{"compound": "In-Ga-Zn oxide (amorphous, 1:4:1 metal atomic ratio)", "system": "Ga atom (neighbours O at 1.83, 1.86 and 1.92 Å; H at 1.55 Å; nearest metal Zn at 2.95 Å; 1.55 Å from the defect) at interstitial H (charge -1; as H on metal; nearest metals Ga at 1.6 Å, Ga at 2.9 Å, Ga at 3.1 Å, In at 3.2 Å and In at 3.2 Å)", "method": "LAK ΔSCF on r2SCAN geometries", "remark": "not checked against measurements; a learned potential made the glass; usually not the lowest form at this charge; includes a lasting rearrangement of the glass; without the cell's charged background, about 0.2 eV higher per unit of positive charge", "ΔEB(Ga 2p) with respect to the pristine-film Ga average [eV]": -0.43}
{"compound": "amorphous InGaZnO4 quenched at 270 K/ps", "system": "In atom (with a share of the trapped electrons; neighbours O at 2.09, 2.14, 2.15 and 2.44 Å; nearest metal In at 2.86 Å; 2.17 Å from the defect) at an O vacancy (charge 0; the missing O was bonded to 2 In and 1 Ga; nearest metals In at 1.0 Å, In at 2.2 Å, Ga at 2.9 Å, Ga at 3.4 Å and Zn at 3.7 Å)", "method": "r²SCAN", "remark": "not checked against measurements; a learned potential made the glass; the structure isn't a minimum in HSE06; with the core hole its sign may differ", "In 1s XPS binding energy shift (initial-state approximation) referenced to the mean of all In sites in the defect-free film [eV]": -0.01, "change in the atom's initial-state In 1s binding energy on introducing the defect [eV]": 0.25}
{"compound": "Ge incorporated at one Si lattice site in the surface plane of NiSi(010) with mixed Ni–Si termination", "system": "b < a < c setting", "method": "rev-vdW-DF2", "remark": "this method missed its lab check on pure metals", "E_sub (Ge replacing Si, solid Ge and Si as references) [eV]": -0.14, "E_segr from a like site at 5.0 Å depth to this site (negative if exothermic) [eV]": -0.62}
{"compound": "gaseous ReI5", "system": "name: rhenium pentaiodide", "method": "ωB97M-V//ωB97X-D3(BJ)", "remark": "the singlet is spin-contaminated, so the true gap is probably about twice this", "singlet energy relative to the triplet (without ZPE) [eV]": 0.31}
{"compound": "tetragonal (P42/nmc) Hf0.5Zr0.5O2 with Sc on 3.12% of the cation sites and Ta on 3.12% of the cation sites", "system": "stress-free, one quasi-random Hf15Zr15ScTaO64 cell", "method": "HSE06 on r2SCAN+rVV10 geometries", "remark": "the same calculation in r2SCAN+rVV10 missed its lab check", "total energy relative to the ferroelectric orthorhombic phase (Pca21) [meV per formula unit]": 54.1}
{"compound": "gaseous RhMe(CO)⁺", "system": "doublet, cation of: carbonyl(methyl)rhodium", "method": "ωB97X-D3(BJ)", "zero-point energy [eV]": 1.202, "harmonic frequency of the softest vibrational mode [cm-1]": 101, "highest ν_harm [cm-1]": 3190}
{"compound": "orthorhombic Pca21 HfO2 in which La atoms clustered next to one another take 12.5% of the metal sites and 3.12% of the O atoms are removed to balance the charge", "system": "no applied stress, Hf28La4O62 model cell, single-domain crystal, axis convention: 1 the longest axis, 3 parallel to P on the fluorite-referenced branch", "method": "HSE06", "remark": "not checked against measurements; the polar phase is strongly distorted; functionals disagree widely", "piezoelectric coefficient e33 [C/m²]": -0.57}
{"compound": "OH adsorbed on Si(100)-(2×1), with one Cl on each dimer atom", "system": "coverage 0.85 per nm², intact", "method": "ωB97M-V//r2SCAN+rVV10", "remark": "not checked against measurements; at best metastable, as a reacted form is lower in r2SCAN+rVV10; a bond of the surface opens", "adsorbate binding energy Eb (more negative = stronger binding) [eV]": -2.76}
{"compound": "O-covered Mo(110) (0.50 ML, threefold sites, 2×1)", "system": "Mo atom (in Cl4Mo; bonded to 4 Cl, and to 2 O of the surface) of reacted MoCl5 (split into Cl4Mo (on Mo and O) and Cl (on Mo)), θ = 0.89 nm⁻²", "method": "RPBE ΔSCF on r2SCAN+rVV10 geometries", "remark": "its lab check passed, but had no case like this; other products may be lower; about the mean of a spin-split line; less sure for a transition metal in a compound", "molybdenum 3d5/2 electron binding energy below the Fermi level after calibration against a single experimental peak [eV]": 228.72, "Mo 3d5/2 relative binding energy (substrate line set to zero) [eV]": 0.82}
{"compound": "CH3CH2CH2C/Rh(111)", "method": "optB88-vdW//rev-vdW-DF2", "remark": "the same calculation in rev-vdW-DF2 missed its lab check", "ΔEf [CH4(g)/H2(g) reference] [eV]": 1.95}
{"compound": "model SiOCH: methylated a-SiO2, 2.8 Si-CH3 nm⁻², 1.4 OH nm⁻²", "system": "bis(diethylamino)silane adsorbed, 10 Pa gas pressure, 1.45 nm² cell", "method": "transition-state theory on ωB97M-V//r2SCAN+rVV10", "remark": "not checked against measurements; one patch of a glass that a learned potential made; the slab may have a lower form", "base-10 logarithm of the equilibrium fractional coverage of the intact adsorbate at 250 °C, without reactions": -6.0}
{"compound": "bcc W(110)/melt-quenched Ti3SiN4/bcc W(110) junction with a Ti3SiN4 thickness of about 10 Å", "system": "3 small samples computed, value for the lowest in energy, bottom layer written first and top layer last, close-packed atomic rows parallel", "method": "r²SCAN", "remark": "this method missed its lab check; a learned potential made the glass", "rigid W_sep at the weakest rigid cut [J m-2]": 4.01, "relaxed work of separation at the weakest rigid cut [J m-2]": 2.43, "rigid W_sep at the lower W/Ti3SiN4 interface [J m-2]": 6.87, "unrelaxed separation work between the Ti3SiN4 and the overlying W [J m-2]": 5.84}
{"compound": "amorphous In-Ga mixed oxide with a molar In-to-Ga ratio of 3:1", "system": "O atom (bonded to 4 In; 3.42 Å from the defect) at an O vacancy (charge +2; the missing O was bonded to 3 In and 1 Ga; nearest metals In at 2.4 Å, In at 2.4 Å, In at 2.7 Å, Ga at 3.0 Å and Ga at 3.5 Å)", "method": "r²SCAN", "remark": "not checked against measurements; a learned potential made the glass; includes a lasting rearrangement of the glass; without the cell's charged background, about 0.2 eV higher per unit of positive charge; with the core hole its sign may differ", "O 1s XPS binding energy shift (initial-state approximation) referenced to the mean of all O sites in the defect-free film [eV]": 0.05, "change in the atom's initial-state O 1s binding energy on introducing the defect [eV]": 0.25}
{"compound": "saddle point for the gas-phase SiCl(CH3)3 + HI → SiI(CH3)3 + HCl protonolysis reaction", "system": "via the spin-singlet route", "method": "ωB97X-D3(BJ)", "interatomic distance R(Si-Cl) of the cleaving bond [Å]": 2.58, "Mayer bond order of the breaking Si–Cl bond": 0.45, "interatomic distance R(H-I) of the cleaving bond [Å]": 2.09, "Mayer bond order of the breaking H–I bond": 0.28, "d(Si–I) of the forming bond [Å]": 2.93, "Si–I Mayer bond order (forming bond)": 0.54}
{"compound": "1,3-cyclohexadiene adsorbed on Ru(10-15)", "system": "chd: 1,3-cyclohexadiene", "method": "optB88-vdW//rev-vdW-DF2", "remark": "the same calculation in rev-vdW-DF2 missed its lab check on binding energies", "harmonic free energy of adsorption at 10 Pa and 200 °C [eV]": -1.65, "harmonic free energy of adsorption at 10 Pa and 300 °C [eV]": -1.37, "harmonic free energy of adsorption at 10 Pa and 400 °C [eV]": -1.10}
{"compound": "H-passivated Si(001)-2×1, except at the reaction site, with a single subsurface Sb atom just below that site", "system": "reaction SiH2Cl2(g) → SiH2Cl* + Cl* (dissociative adsorption) at the two atoms of one dimer (bare Si and bare Si), in-plane supercell area 2.36 nm²", "method": "rev-vdW-DF2//r2SCAN+rVV10", "remark": "r2SCAN+rVV10 missed its lab check on barriers", "Ea from the adsorbed state [eV]": 0.37, "TS energy vs. separated reactants [eV]": -0.01, "reverse activation energy [eV]": 1.43, "overall activation energy, largest rise from any state to a later one [eV]": 0.37}
{"compound": "amorphous Ga-Zn mixed oxide with a molar Ga-to-Zn ratio of 1:5", "system": "metal with the most spin at an O vacancy (charge +1)", "method": "r²SCAN", "remark": "not checked against measurements; a learned potential made the glass; the isotropic part lacks core polarization; such forms are almost never the stable ones; some sites may ionize in a larger cell", "isotropic ⁶⁷Zn hyperfine coupling (mean over 14 sites where that is Zn) [MHz]": 284, "isotropic ⁶⁷Zn hyperfine coupling (lowest of 14 sites where that is Zn) [MHz]": 137, "isotropic ⁶⁷Zn hyperfine coupling (highest of 14 sites where that is Zn) [MHz]": 541, "scatter (1σ) of the isotropic ⁶⁷Zn hyperfine coupling (over 14 sites where that is Zn) [MHz]": 113}
{"compound": "gas-phase dissociative electron attachment e⁻ + AlEtCl2 → AlCl2 + C2H5⁻", "method": "r2SCAN-D4//ωB97X-D3(BJ)", "remark": "not checked against measurements", "thermochemical threshold at 0 K [eV]": 3.46}
{"compound": "gas-phase reaction RuCp(SiH3)(CO)2 → Ru(SiH3)(CO)2 + Cp", "method": "ωB97M-V//PBE0-D3(BJ)", "remark": "not checked against measurements; unsure, as CCSD(T) disagrees", "bond dissociation enthalpy, ΔH_298 [kJ mol⁻¹]": 454.5, "ΔG_rxn at 298 K and 1 bar [kJ mol⁻¹]": 388, "ΔG_rxn at 500 K and 1 bar [kJ mol⁻¹]": 342, "ΔG_rxn at 700 K and 1 bar [kJ mol⁻¹]": 297}
{"compound": "oxygen vacancy in amorphous indium–gallium oxide (In:Ga atomic ratio 2:1)", "system": "number of atoms: 180, sample index: 8", "method": "HSE06", "remark": "a learned potential made the glass; not checked against measurements; the highest saddle's energy is only estimated", "long-range migration barrier from the lowest-energy site, charge state +2 [eV]": 1.27}
{"compound": "bare TiN(100)", "system": "surface Ti atom (bonded to 5 N, and to Cl of the adsorbate; 0.1 Å below the adsorbate-free surface's top heavy atom; one of 2 alike) beside intact adsorbed SiH2Cl2, coverage 0.86 per nm²", "method": "PBEsol ΔSCF on r2SCAN+rVV10 geometries", "remark": "its lab check passed, but had no case like this; its calibration, in a metal, may not carry over; at best metastable, as a reacted form is lower", "titanium 2p3/2 electron binding energy below the Fermi level after calibration against a single experimental peak [eV]": 454.74}
{"compound": "aqueous conversion of [Ga(C3H6NO2)(H2O)4]²⁺ (octahedral, singlet, ligand bound by 1 amine N and 1 carboxyl O) to [Ga(C3H7NO2)(OH)(H2O)4]²⁺ (octahedral, singlet, ligand bound by 1 carboxyl O, protonated at amine N)", "system": "balanced by liquid water; ligand, in any protonation state: L-alaninate", "method": "PBE0-D3(BJ)/SMD//B3LYP-D4 with no outer waters", "remark": "not checked against measurements", "ΔG° at 25 °C [kJ mol⁻¹]": 4.2}
{"compound": "beta-SiC", "system": "O_C-V_Si complex, 3C phase, defect charge 0, total spin 1, near-C3v symmetry", "method": "r2SCAN on HSE06 geometries", "total spin population on the C atoms [electrons]": 1.93, "total spin population on the O atoms [electrons]": 0.00, "total spin population on the Si atoms [electrons]": 0.07}
{"compound": "the gas-phase ion-pair formation e⁻ + SbO2F → SbO2⁺ + F⁻ + e⁻", "method": "B2GP-PLYP-D3(BJ)//ωB97X-D3(BJ)", "remark": "not checked against measurements; a ground state's spin is unsure", "thermochemical threshold at 0 K [eV]": 10.65}